Calculations on the reaction Hf(SH)3(g) + e⁻ → Hf(SH)2⁺(g) + SH(g) + 2e⁻ with CCSD(T)//ωB97X-D3(BJ) (remark: not checked against measurements) yield a thermodynamic threshold (T = 0 K) of 11.05 eV.

Calculations on gaseous RuMeCl2⁺ (triplet, cation of: dichloro(methyl)ruthenium) with PBE0-D3(BJ)//ωB97X-D3(BJ) (remark: a ground state's spin is unsure) yield an Eel(quintet) − Eel(triplet) of -0.07 eV.

With a collision-limit estimate on r2SCAN-D4//PBE0-D3(BJ), we obtain for the gas-phase reaction Cu(nacnac)(C2H4) → Cu(nacnac) + C2H4 (nacnac: N,N'-dimethyl-2,4-pentanediiminato) (remark: not checked against measurements) a log10 of an upper bound on the high-pressure rate constant in s⁻¹ at 200 °C of 0.5, a log10 of an upper bound on the high-pressure rate constant in s⁻¹ at 300 °C of 3.6 and a log10 of an upper bound on the high-pressure rate constant in s⁻¹ at 400 °C of 5.8.

Calculations on the gas-phase reaction Rh(acac)3 → Rh(acac)2(CH3) + CH3C(O)CHCO (acac: acetylacetonate) with PBE0-D3(BJ) (remark: the same calculation in ωB97M-V missed its lab check on main-group barriers; a bond opens before this saddle, over an unknown barrier) yield an activation enthalpy at 298 K (one step) of 240.2 kJ/mol and a single-step activation entropy at 298 K and 1 bar of 12 J/(mol K).

With a collision-limit estimate on PBE0-D3(BJ) with Lindemann falloff, we obtain for the gas-phase reaction BCl3 → BCl2 + Cl (remark: not checked against measurements) a log10 of the upper-bound first-order rate constant (s⁻¹) at 300 °C under 100 Pa of N2 of -30.8.

With DFT-r2SCAN, we obtain for an O atom (bonded to 1 Ga and 2 Zn; 2.77 Å from the defect) at an O vacancy (charge +2; the missing O was bonded to 2 In and 1 Zn; nearest metals In at 2.1 Å, In at 2.4 Å, Zn at 2.7 Å, Ga at 3.1 Å and Zn at 3.4 Å) in amorphous multicomponent oxide with In, Ga and Zn cations in a mole ratio of 2:1:2 (remark: such values missed their lab check; a learned potential made the glass) a C_Q (e²qQ/h) of ¹⁷O of 4.66 MHz and an electric field gradient asymmetry parameter of 0.26.

Calculations on an In atom (bonded to 7 O; to 6 O without the defect; 3.69 Å from the defect) at interstitial H (charge -1; as H on metal; nearest metals In at 1.9 Å, In at 1.9 Å, In at 3.0 Å, In at 3.1 Å and In at 3.4 Å) in a-InZnO (In:Zn = 2:1) with LAK on r2SCAN geometries (remark: such values missed their lab check, which had only other elements; a learned potential made the glass; the structure isn't a minimum in HSE06; usually not the lowest form at this charge) yield an indium-115 quadrupolar coupling C_Q of -199 MHz.

With ωB97M-V/SMD//B3LYP-D4, we obtain for the aqueous cleavage of the Si-N bond of Si(OH)3-NHSi(CH3)3 (a cluster model of SiCN) by F⁻ (3 further explicit waters, etchant at 1 mol/L, an alternative to the lowest path found, associative path) (remark: this method missed its lab check; ωB97M-V's Si-N barriers are far below those from measured etch rates) a ΔG‡ at 25 °C (maximum rise in G from the reactants or any prior minimum) of 79.1 kJ/mol.

With r2SCAN+rVV10, we obtain for CF2 adsorbed on Si(111)-(1×1)-H with monolayer H termination of the top Si atoms (coverage 0.87 per nm², intact) (remark: at best metastable, as a reacted form is lower in r2SCAN+rVV10) a shortest nonbonded distance from C of the adsorbed species to H of the substrate surface of 2.51 Å and a largest Δd(C-F) on adsorption of 0.001 Å.

Calculations on dissociation of adsorbed SiH2Cl2 into SiHCl2* and H* on Si-terminated Mo3Si(110) with harmonic transition-state theory on rev-vdW-DF2 (remark: this method missed its lab check on barriers) yield a log10 of the rate constant of the forward reaction in s⁻¹ at 200 °C of 10.9, a log10 of the rate constant of the forward reaction in s⁻¹ at 300 °C of 11.4, a log10 of the rate constant of the forward reaction in s⁻¹ at 400 °C of 11.7 and a log10 of the reactive sticking coefficient at 300 °C of 0.0.

With DFT-r2SCAN, we obtain for an In atom (neighbours O at 2.14, 2.16, 2.16, 2.18 and 2.24 Å; nearest metal Ga at 3.12 Å; 2.05 Å from the defect) at an O vacancy (charge +2; the missing O was bonded to 2 In and 1 Ga; nearest metals In at 2.0 Å, In at 2.4 Å, Ga at 2.6 Å, Ga at 3.0 Å and Ga at 3.4 Å) in amorphous multicomponent oxide with In, Ga and Zn cations in a mole ratio of 3:2:1 (remark: not checked against measurements; a learned potential made the glass; without the cell's charged background, about 0.2 eV higher per unit of positive charge; with the core hole its sign may differ) an initial-state In 1s core-level binding energy shift relative to the In average in the defect-free film of 0.45 eV and an initial-state chemical shift of the In 1s XPS binding energy from the same atom's defect-free value of 0.38 eV.

Calculations on an O atom (neighbours Ga at 1.85 Å (which has 3 O), Ga at 1.87 Å (4 O), Ga at 1.99 Å (5 O); 3.48 Å from the defect) at an O vacancy (charge +1; the missing O was bonded to 2 Ga and 1 Zn; nearest metals Ga at 1.8 Å, Zn at 2.4 Å, Ga at 3.0 Å, Ga at 3.1 Å and Ga at 3.2 Å) in a-GaZnO (Ga:Zn = 2:1) with DFT-r2SCAN (remark: a learned potential made the glass; this form is never the stable one in HSE06) yield an integrated s spin density within the atom's PAW sphere of 0.006 electrons and a p-projected spin density integrated over the atomic PAW sphere of 0.048 electrons.

With r2SCAN+rVV10, we obtain for wurtzite AlN alloyed with Mg and Si at 16.7% and 16.7% of the cation sites, respectively ((0001) film at +3% biaxial strain, one quasi-random Al32Mg8Si8N48 cell) (remark: the same calculation in HSE06 missed its lab check) a calculated E_gap (counting any defect levels) of 3.26 eV.

With rev-vdW-DF2//PBE0-D3(BJ), we obtain for the gas-phase reaction SiH2Br2 → SiH2Br + Br (remark: not checked against measurements) an enthalpy of reaction at 298 K of 370.2 kJ/mol.

With r2SCAN+rVV10, we obtain for a bilayer of WSSe (S-W-Se from the bottom) on WSSe (Se-W-S from the bottom) midway between AbA BcB and AbA CaC stacking (sites lettered from the bottom, anions in capitals) (remark: not checked against measurements) a ΔE relative to AbA BcB stacking of 15.25 meV per unit cell and a vertical distance between the nearest atomic planes of adjacent layers of 3.199 Å.

With rev-vdW-DF2, we obtain for the Ta(N(CH3)2)4 adsorbate on the Al-terminated Al3Ta(110) slab a q_ads (Bader) of -0.88 e, a work function shift on adsorption at 1 adsorbate per 1.86 nm² of -0.94 eV and a highest harmonic vibrational frequency of the adsorbate of 3043 cm⁻¹.

Calculations on the band of the O-H stretch of OH bonded to two Ta (the lower in wavenumber of 2 such; one mode per cell) on amorphous Ta2O5 slab bearing 4.7 OH per square nanometer of surface (1.3 nm² cell) with rev-vdW-DF2 (remark: such values missed their lab check in r2SCAN+rVV10; one small patch, and a learned potential made the glass) yield a harmonic frequency ω of 3612 cm⁻¹.

Calculations on an interstitial Cd atom in amorphous hydrogenated silicon nitride, a-SiN:H, containing 20 at.% H (charge +2, Fermi level at mid-gap, mean over cells' lowest sites) with PBEsol on r2SCAN geometries (remark: not checked against measurements; the glass is a bond-switching model) yield a heat of solution relative to bulk Cd of 2.45 eV and a solution energy relative to a free cadmium atom of 1.25 eV.

With scalar-relativistic r2SCAN, we obtain for a neutral Mg atom interacting with a neutral Cu atom in vacuum (lowest electronic state found, relative to the separate atoms) (remark: not checked against measurements) an interaction energy at a separation of 1 Å of 53.22 eV, an interaction energy at a separation of 1.1 Å of 33.11 eV, an interaction energy at a separation of 1.2 Å of 20.99 eV, an interaction energy at a separation of 1.3 Å of 13.50 eV, an interaction energy at a separation of 1.4 Å of 8.691 eV and an interaction energy at a separation of 1.5 Å of 5.481 eV.

With RPBE//rev-vdW-DF2, we obtain for decomposition of adsorbed CCHCHCCCHCC to adsorbed CCHCHCCCHC and adsorbed atomic carbon on the Ir(211) surface a transition-state energy relative to the adsorbed reactant of 1.36 eV.

With r2SCAN+rVV10, we obtain for a single Ir adatom on β-Si3N4(10-10) with 4.5 NH2 and 4.5 NH per nm² (unreacted with the surface) (remark: this method missed its lab check; an atom lies within the surface; rests on an intact structure that is metastable against reacting with the surface) a −E_ads, relative to the free atom (positive for stable adsorption) of 2.49 eV.

Calculations on an O atom (bonded to 1 In, 1 Ga and 1 Zn at 1.80 to 2.10 Å) in a-InGaZnO4 obtained at a quenching rate of 3 K ps⁻¹ (defect-free, quenched sample 7) with HSE06 on r2SCAN geometries (remark: such values missed their lab check; a learned potential made the glass) yield a C_Q (e²qQ/h) of ¹⁷O of 5.80 MHz.

Calculations on Ti(NMe2)4 adsorbed on bare monoclinic ZrO2(-111) (coverage 0.75 per nm², intact) with HSE06-D3//r2SCAN+rVV10 (remark: not checked against measurements) yield a binding energy to the surface (negative if bound) of -3.22 eV.

With rev-vdW-DF2, we obtain for the dissociation step SiBr2N(CH3)2(a) → N(CH3)2(a) + SiBr2(a) on the Si-terminated C49-TiSi2(021) slab (bulk cell with a < c < b) (remark: this method missed its lab check) a transition-state energy relative to the adsorbed reactant of 0.38 eV.